Ag2YLi2Te4 (P-3m1, trigonal); r2SCAN+D4; magnetic moment 0.0 μB per atom
Ga2Pd2O7 (C2/m, monoclinic); r2SCAN meta-GGA; magnetic moment 0.0 μB per atom
Cs6Sn43H6 (R32); r2SCAN meta-GGA; magnetic moment 0.0 μB per atom
TiZr3SbTe3 (P-6m2, hexagonal); r2SCAN meta-GGA; magnetic moment 0.0 μB per atom
Au2Ag3K (P6/mmm, hexagonal); r2SCAN meta-GGA; magnetic moment 0.0 μB per atom
AlBeCaSiSb (P3m1, trigonal); r2SCAN meta-GGA; magnetic moment 0.0 μB per atom
RhBaGeH (P4/nmm, tetragonal); r2SCAN meta-GGA; magnetic moment 0.0 μB per atom
LaSbO4 (lanthanum orthoantimonate) (P21/c, monoclinic); HSE06 hybrid DFT; magnetic moment 0.0 μB per atom
Y2SrTe4 (P2/m, monoclinic); r2SCAN+rVV10; magnetic moment 0.0 μB per atom
BaZnI4 (P21/c); r2SCAN meta-GGA; magnetic moment 0.0 μB per atom
C2Te (R-3m, rhombohedral); r2SCAN+rVV10; magnetic moment 0.0 μB per atom
Al2Cu2Te3Se (Fmm2, orthorhombic); r2SCAN+rVV10; magnetic moment 0.0 μB per atom
VSc3O (P4/mmm, tetragonal); r2SCAN meta-GGA; magnetic moment 0.0 μB per atom
Al2TiV2O10 (P21/m); r2SCAN+U; magnetic moment 0.0 μB per atom
NbPbTl3O5 (Cm, monoclinic); HSE06 hybrid DFT; magnetic moment 0.0 μB per atom
Rb5HoO4 (Pmmn); r2SCAN+rVV10 (remark: 4f moments left out); magnetic moment 0.0 μB per atom
LaTe (lanthanum monotelluride) (P-6m2, hexagonal); r2SCAN meta-GGA (remark: the magnetic order is undecided); magnetic moment 0.4 μB per atom
WOF2 (I4/mcm, tetragonal); r2SCAN+U (remark: the magnetic order is undecided); magnetic moment 0.5 μB per atom
WSb2O6 (Pmn21, orthorhombic); r2SCAN meta-GGA; magnetic moment 0.0 μB per atom
Bi3Se4 (R-3m, rhombohedral); vdW-DF3-opt2; magnetic moment 0.0 μB per atom
HgC6 (P6/mmm, hexagonal); r2SCAN+rVV10; magnetic moment 0.0 μB per atom
InLiSi2N4 (I-4, tetragonal); r2SCAN meta-GGA; magnetic moment 0.0 μB per atom
W3O12B2 (P-3, trigonal); r2SCAN meta-GGA; magnetic moment 0.0 μB per atom
V2MnF6 (P42/mnm, tetragonal); r2SCAN+U; magnetic moment 0.1 μB per atom